Computed values

Ra₂HfO₄ (I4/mmm, no. 139), start: HSE06 by G0W0@HSE06 (with r2SCAN's spin-orbit coupling added) → spin-orbit-corrected minimum direct gap from HSE06-based G₀W₀ 5.70 eV, E_g^dir − E_g (HSE06+G0W0, with SOC) 0.07 eV